Simulation summary

Crystal, Symmetry, Functional, ΔEf [eV per atom]
TaNi5, #189, BEEF-vdW, -0.2
HfPd5, #65, DFT-HSE06, -0.8